Calculated properties

| Compound | Space group | Case | Method | Remark | Hole effective mass mh* harmonically averaged over directions [m_0] |
|---|---|---|---|---|---|
| BCuHgSe4Zn | I-4 | uniaxial strain ∥ [100]: +0.5% | PBEsol | doubtful: the gap is so narrow that the bands may be inverted | 0.181 |